UCo4Pb [F-43m] by DFT-r2SCAN → formation energy 0.23 eV per atom
Ge2 Hg1 S4 Sn1 [Cmmm] by DFT-PBEsol → formation energy -0.26 eV per atom
C4H6Cl10Ge4 [P-1] by r2SCAN+D3(BJ) → formation energy -0.65 eV per atom
NiPtCuAl3 [Pmm2] by RPA@r2SCAN → formation energy -0.27 eV per atom
Cd3 Mg1 S3 Se1 [Fmmm] by SCAN+rVV10 (remark: doubtful: it includes the strain energy of another functional's geometry) → formation energy -0.91 eV per atom
Hf2ZrSe3Te3 [P3m1] by DFT-HSE06 (remark: doubtful: it includes the strain energy of another functional's geometry) → formation energy -1.28 eV per atom
Ga4 N1 Sb3 [Pm-3m] by DFT-r2SCAN → formation energy 0.54 eV per atom
Cd1 O4 Zn3 [R-3m] by PBEsol+D3 (remark: doubtful: it includes the strain energy of another functional's geometry) → formation energy -1.44 eV per atom
C3 Sn2 [Imma] by r2SCAN+D3(BJ) → formation energy 1.06 eV per atom
vanadium disilicide [Pnma] by PET-OMat-S (machine-learned potential) → formation energy -0.36 eV per atom; vs measured: VSi2 (hexagonal, P6222): formation enthalpy = -122.2 kJ/mol (298 K)
Ga4 Si1 Sr2 Zn3 [P-4m2] by WC (remark: doubtful: it includes the strain energy of another functional's geometry) → formation energy -0.37 eV per atom
Fe1 La1 Si2 [Cmcm] by SevenNet-l3i5 (machine-learned potential) → formation energy -0.68 eV per atom
Co4 In3 Sn3 [P2/c] by DFT-HSE06 → formation energy 0.23 eV per atom
Ba1 Br1 Ca1 Sb1 [R-3m] by SevenNet-0 (machine-learned potential) → formation energy -1.54 eV per atom
Ti3GeO [Pm-3m] by RPA@PBEsol (remark: doubtful: it includes the strain energy of another functional's geometry) → formation energy -1.24 eV per atom
Cd4 S1 Te3 [Pm-3m] by DFT (LDA) (remark: doubtful: it includes the strain energy of another functional's geometry) → formation energy -0.24 eV per atom
Ni3 W1 [Pmmn] by DFT-HSE06 → formation energy 0.05 eV per atom
Cu9Zn2Ge [P4/mmm] by optB88-vdW → formation energy -0.02 eV per atom
Ba5 Zn6 [P-6m2] by DFT-HSE06 → formation energy -0.14 eV per atom
AgBa2Fe2N3 [Cc] by DFT-HSE06 → formation energy -0.47 eV per atom
Ge1 W1 Zr1 [P4/nmm] by DFT-PBEsol → formation energy -0.49 eV per atom
B1 C1 Sc6 Si2 [C2/m] by DFT-r2SCAN → formation energy -0.60 eV per atom
Au2 Br1 Cl3 Cs3 I1 [I-4m2] by PET-MAD-S 1.6 (machine-learned potential) → formation energy -1.31 eV per atom
RuN3O3Cl [P63mc] by rVV10 → formation energy -0.25 eV per atom